First-principles data

SnInMg6 (P4/mmm) / rMS-RPBEl / volume: 23.0 Å³/atom
SnSi2 (Imma), -2.25% biaxial strain in (001), no Poisson relaxation / HSE06 hybrid DFT / calculated band gap: 0.00 eV